We ran HSE06 on threefold-coordinated oxygen vacancy adjacent to Nb and Si in HfO2 at Δμ(O) = −3 eV and found that its relaxation energy of the first electron is 0.992 eV, its optical depth of the first electron is 3.68 eV, its correlation energy U is 0.851 eV and its binding energy is 0.620 eV.